First-principles data

Crystal & Symmetry & Case & Theory & Electronic density of states near the Fermi level (within about 0.4 eV) [states/eV per atom] \\
\hline
tetragonal Al₄CuIr & No. 97 & - & DFT (PBE) & 0.419 \\
orthorhombic CNNb₂ & No. 74 & neutral C vacancy (site 2 of 2), calculated in a cell of 32 atoms & DFT (PBEsol) & 0.377 \\